We ran r2SCAN on Cd2Hg4Se3S3 (P1) (+2% biaxial strain in the (010) plane, other dimensions held) and found that its mean nearest-neighbour distance is 2.618 Å, its shortest center-to-vertex distance in the Se coordination polyhedron is 2.678 Å and its maximum distance from Se to its first-shell neighbors is 2.725 Å. We ran PBEsol on TaHf7 (I4/mmm, no. 139) (keeping the TaNb7 lattice) and found that its mean nearest-neighbour distance is 2.817 Å and its average distance from the Hf site to its 8 nearest neighbors is 2.839 Å. We ran PBEsol on RbLiZnTe2 (I-4m2, no. 119) (keeping the KLiZnTe2 lattice) and found that its mean nearest-neighbour distance is 2.896 Å and its average distance from the Rb site to its 8 nearest neighbors is 3.705 Å. When GaSb2Se (R3m, no. 160) (strained +5.4% in shear between [0001] and [11-20]) is calculated with r²SCAN+D3(BJ), the mean nearest-neighbour distance is 2.698 Å, the shortest center-to-vertex distance in the Ga coordination polyhedron is 2.558 Å and the maximum distance from Ga to its first-shell neighbors is 2.562 Å. We ran r2SCAN on Hg5ZnSe5Te (Pmm2, no. 25) (keeping the Cd5ZnSe5Te lattice) and found that its mean nearest-neighbour distance is 2.631 Å and its average distance from the Hg site to its 4 nearest neighbors is 2.676 Å. We ran HSE06 on ordered CsAl0.5In0.5C2O6 (P-1, no. 2) (keeping the Cs2AlGaC4O12 lattice) and found that its mean nearest-neighbour distance is 1.510 Å and its average distance from the In site to its 6 nearest neighbors is 2.121 Å. We ran r2SCAN on SnInO4 (I-4m2) (-3.6% biaxial strain in the (110) plane, other dimensions held) and found that its mean nearest-neighbour distance is 2.028 Å, its shortest center-to-vertex distance in the In coordination polyhedron is 2.056 Å and its maximum distance from In to its first-shell neighbors is 2.207 Å. When Ta2NbW2V4 (C2/m, no. 12) (keeping the Ta2NbW2Mo4 lattice) is calculated with r2SCAN, the mean nearest-neighbour distance is 2.701 Å and the average V-site bond length (first coordination sphere) is 2.868 Å. We ran r2SCAN on UNi2In (Fm-3m) (+3.6% biaxial strain in the (001) plane, other dimensions held) and found that its mean nearest-neighbour distance is 2.848 Å, its shortest center-to-vertex distance in the Ni coordination polyhedron is 2.848 Å and its maximum distance from Ni to its first-shell neighbors is 2.848 Å. We ran HSE06 on ZnSiP2 (zinc silicon phosphide) (Pna21, no. 33) ([100] axis strained by +1.5%, remaining dimensions unchanged) and found that its mean nearest-neighbour distance is 2.281 Å, its shortest center-to-vertex distance in the Si coordination polyhedron is 2.241 Å and its maximum distance from Si to its first-shell neighbors is 2.270 Å. We ran r2SCAN on V6CuTeSe (P-6, no. 174) (keeping the Ti6CuTeSe lattice) and found that its mean nearest-neighbour distance is 2.556 Å and its average V-site bond length (first coordination sphere) is 2.890 Å. We ran PBEsol on BeAu2GeSe4 (Ama2, no. 40) (keeping the BeAg2GeSe4 lattice) and found that its mean nearest-neighbour distance is 2.332 Å and its average distance from the Au site to its 4 nearest neighbors is 2.566 Å. We ran r²SCAN+D3(BJ) on hexagonal Sb2Te (strained +1.5% in shear between [11-20] and [1-100]) and found that its mean nearest-neighbour distance is 2.972 Å, its shortest center-to-vertex distance in the Te coordination polyhedron is 2.993 Å and its maximum distance from Te to its first-shell neighbors is 3.170 Å. When TiSnPtTe6 (Cm, no. 8) ((010) plane strained biaxially by -3.6%, remaining dimensions unchanged) is calculated with r²SCAN+rVV10, the mean nearest-neighbour distance is 2.731 Å, the shortest center-to-vertex distance in the Sn coordination polyhedron is 2.854 Å and the maximum distance from Sn to its first-shell neighbors is 2.911 Å. We ran PBEsol on an atomically thin sheet of SnPbSe2 and found that its mean nearest-neighbour distance is 2.746 Å, its vertical height h between the lowest and highest atoms is 7.366 Å, its length of lattice vector a is 3.906 Å and its average distance from the Pb site to its 4 nearest neighbors is 3.051 Å. When tetragonal zircon BVO (I41/amd, no. 141) ([001] axis strained by +2.25%, remaining dimensions unchanged) is calculated with HSE06, the mean nearest-neighbour distance is 1.826 Å, the shortest center-to-vertex distance in the V coordination polyhedron is 1.711 Å and the maximum distance from V to its first-shell neighbors is 1.711 Å. When Ag2BiSbO4 (C2, no. 5) (keeping the K2BiSbO4 lattice) is calculated with r2SCAN, the mean nearest-neighbour distance is 2.058 Å and the average distance from the Ag site to its 6 nearest neighbors is 2.848 Å. When FeZnPb2O6 (R3, no. 146) (keeping the FeZnSn2O6 lattice) is calculated with r2SCAN, the mean nearest-neighbour distance is 1.984 Å and the average distance from the Pb site to its 6 nearest neighbors is 2.321 Å. When CrCoCuCd (P4/nmm, no. 129) (keeping the CrCoCuIn lattice) is calculated with PBEsol, the mean nearest-neighbour distance is 2.525 Å and the average distance from the Cd site to its 8 nearest neighbors is 2.601 Å. We ran r2SCAN on La2GaAl2Pb (P-6m2, no. 187) (keeping the La2GaAl2Ge lattice) and found that its mean nearest-neighbour distance is 2.757 Å and its average distance from the Pb site to its 3 nearest neighbors is 2.492 Å. We ran r2SCAN on TiOF2 (titanium oxyfluoride) (C2/c, no. 15) (keeping the VOF2 lattice) and found that its mean nearest-neighbour distance is 1.889 Å and its average distance from the Ti site to its 6 nearest neighbors is 1.910 Å. We ran r²SCAN+D3(BJ) on SnPt2STe4Se (Cm) (+4.5% shear strain between [001] and [010]) and found that its mean nearest-neighbour distance is 2.590 Å, its shortest center-to-vertex distance in the Te coordination polyhedron is 2.655 Å and its maximum distance from Te to its first-shell neighbors is 3.617 Å. We ran r²SCAN+rVV10 on trigonal GST-147 (strained +3% in shear between [0001] and [1-100]) and found that its mean nearest-neighbour distance is 2.996 Å, its shortest center-to-vertex distance in the Te coordination polyhedron is 2.965 Å and its maximum distance from Te to its first-shell neighbors is 3.181 Å. When Ba4PbO5 (I4, no. 79) (keeping the Sr4PbO5 lattice) is calculated with PBEsol, the mean nearest-neighbour distance is 2.455 Å and the average distance from the Ba site to its 6 nearest neighbors is 2.595 Å. We ran PBEsol on BaLa4Y4 (I4/mmm, no. 139) (remark: doubtful) and found that its mean nearest-neighbour distance is 3.547 Å. We ran r2SCAN on BaMoPO6 (P-31c, no. 163) (keeping the BaMoAsO6 lattice) and found that its mean nearest-neighbour distance is 1.887 Å and its average distance from the P site to its 6 nearest neighbors is 1.745 Å. When Y4CGa2 (I4/mmm, no. 139) (keeping the Y4CSn2 lattice) is calculated with r2SCAN, the mean nearest-neighbour distance is 2.678 Å and the average distance from the Ga site to its 9 nearest neighbors is 3.299 Å. When TiZrSnS6 (R3, no. 146) (keeping the TiVSnS6 lattice) is calculated with r²SCAN+rVV10, the mean nearest-neighbour distance is 2.452 Å and the average distance from the Zr site to its 6 nearest neighbors is 2.543 Å. We ran HSE06+D3 on C4H9N (P21/c, no. 14) (strained +4.5% in shear between [100] and [010]) and found that its mean nearest-neighbour distance is 1.082 Å, its shortest center-to-vertex distance in the N coordination polyhedron is 1.025 Å and its maximum distance from N to its first-shell neighbors is 1.025 Å. When Y4CoNi3Sn2 (Cm, no. 8) ((010) plane strained biaxially by -1.5%, remaining dimensions unchanged) is calculated with r2SCAN, the mean nearest-neighbour distance is 2.597 Å, the shortest center-to-vertex distance in the Sn coordination polyhedron is 2.700 Å and the maximum distance from Sn to its first-shell neighbors is 2.723 Å. We ran PBEsol on MnPdP (P4/nmm, no. 129) (keeping the MnNiP lattice) and found that its mean nearest-neighbour distance is 2.139 Å and its average distance from the Pd site to its 8 nearest neighbors is 2.372 Å. We ran r2SCAN on ZnTe (zinc telluride) (P63mc, no. 186) ((0001) plane strained biaxially by +2%, remaining dimensions unchanged) and found that its mean nearest-neighbour distance is 2.668 Å, its shortest center-to-vertex distance in the Te coordination polyhedron is 2.662 Å and its maximum distance from Te to its first-shell neighbors is 2.687 Å.